Simulation summary

C22H18N4O2S2 (space group P-1); r2SCAN+rVV10; N 2p orbital occupancy per atom: 3.6; centre of gravity of the occupied N 2p states with respect to the top of the valence band: -6.41 eV; S 3p orbital occupancy per atom: 4.4; centre of gravity of the occupied S 3p states with respect to the top of the valence band: -1.38 eV
Ca3NiAg (space group P21/m); r2SCAN; mean Bader effective charge QB of Ca: 1.24 e; mean Bader effective charge QB of Ni: -1.48 e; mean Bader effective charge QB of Ag: -2.23 e